{"compound": "Ni5Ir2Al5Si3", "space_group": "R3m", "method": "r2SCAN", "volumetric mass density [g/cc]": 7.91, "decomposition energy ΔEd (compound minus competing phases) [meV atom⁻¹]": 54, "cohesive energy (E_coh) [eV per atom]": 5.27, "density of states at the Fermi level [per eV per atom]": 0.30}